Computed values

Within SCAN+rVV10, In2 S3 Sb2 Se2 Te1 [Pm, monoclinic] (remark: doubtful: the cell and its end members may not have kept one structure) is found to have an energy of mixing from InSbS2Se and InSbTe2Se in the P21/m structure of 38.32 meV/atom.
In2 S1 Sb2 Se2 Te3 [Pm, monoclinic] was studied in r2SCAN+D3(BJ) (remark: doubtful: the cell and its end members may not have kept one structure), where its energy of mixing from InSbS2Se and InSbTe2Se in the P21/m structure equals 27.86 meV/atom.